Relaxed structures from a DFT study of cleavage through a sheet of Cu on Ni sites in the (110) plane of NiAl (Pm-3m); 2.16 Cu per nm² or 1 per 4 primitive cells of the plane, neutral cell, cut between atomic planes 2.02 Å apart, with Ni and Al outermost on both sides

They can include metastable forms, forms that only their symmetry keeps from distorting, and reference structures, such as a clean host or a free molecule. Many lattices were held, and may come from another functional. Learned potentials proposed many of the starting structures, and made any amorphous part.

A slab (28 Al, 1 Cu and 27 Ni atoms), relaxed in r2SCAN with the first 8 atoms held:
56
Lattice="5.7209 -4.0453 0 5.7209 4.0453 0 0 0 24.6" pbc="T T F"
Al 4.29 -2.023 12.318
Al 7.151 -2.023 12.318
Ni 0 0 12.318
Ni 2.86 0 12.318
Ni 5.721 0 12.318
Ni 8.581 0 12.318
Al 4.29 2.023 12.318
Al 7.151 2.023 12.318
Al 1.43 0 6.173
Al 4.29 0 6.173
Al 7.151 0 6.173
Al 10.011 0 6.173
Ni 2.86 -2.023 6.352
Ni 5.721 -2.023 6.352
Ni 2.86 2.023 6.352
Ni 5.721 2.023 6.355
Ni 5.721 -4.044 8.295
Al 4.29 -2.023 8.257
Al 7.152 -2.023 8.257
Ni 2.86 0 8.295
Ni 5.721 -0.001 8.295
Ni 8.581 0 8.295
Al 4.29 2.023 8.259
Al 7.151 2.023 8.259
Ni 2.862 -2.023 10.274
Ni 5.721 -2.023 10.273
Ni 8.579 -2.023 10.274
Al 1.431 -0.001 10.299
Al 4.29 0.001 10.299
Al 7.151 0.001 10.299
Al 10.011 -0.001 10.299
Ni 5.721 2.023 10.277
Ni 5.721 -2.023 14.348
Al 1.43 -0.001 14.341
Al 4.29 0.001 14.341
Al 7.151 0.001 14.341
Al 10.011 -0.001 14.341
Ni 2.869 -2.023 14.353
Ni 8.572 -2.023 14.353
Ni 5.721 2.023 14.371
Ni 5.721 -4.041 16.354
Al 4.284 -2.023 16.383
Al 7.157 -2.023 16.383
Ni 2.86 0 16.352
Ni 5.721 -0.005 16.354
Ni 8.581 0 16.352
Al 4.291 2.023 16.375
Al 7.151 2.023 16.375
Ni 5.721 -2.023 18.291
Ni 2.911 2.023 18.294
Ni 8.531 2.023 18.294
Cu 5.721 2.023 18.437
Al 1.455 0.05 18.47
Al 4.265 -0.05 18.47
Al 7.176 -0.05 18.47
Al 9.986 0.05 18.47

A periodic cell of the crystal with a sheet of the guest (Al28CuNi27), relaxed in r2SCAN with its height free:
{"group": "C2/m", "cell": {"a": 8.091, "b": 11.442, "c": 14.323, "beta": 98.12}, "sites": [["Al", "8j", 0.0358, 0.375, 0.143], ["Al", "8j", 0.0364, 0.1263, 0.1448], ["Al", "8j", 0.1071, 0.1249, 0.4287], ["Al", "8j", 0.1071, 0.3751, 0.4288], ["Al", "8j", 0.1785, 0.1251, 0.7141], ["Al", "8j", 0.1786, 0.375, 0.7141], ["Al", "8j", 0.2468, 0.3738, 0], ["Cu", "2a", 0, 0, 0], ["Ni", "2b", 0, 0.5, 0], ["Ni", "4g", 0, 0.249, 0], ["Ni", "4i", 0.0713, 0, 0.2859], ["Ni", "4i", 0.0714, 0.5, 0.2856], ["Ni", "4i", 0.1429, 0.5, 0.5716], ["Ni", "4i", 0.1432, 0, 0.5719], ["Ni", "4i", 0.2137, 0.5, 0.8568], ["Ni", "4i", 0.2143, 0, 0.8569], ["Ni", "8j", 0.0714, 0.2505, 0.2862], ["Ni", "8j", 0.1431, 0.2499, 0.5714], ["Ni", "8j", 0.214, 0.25, 0.8569]]}
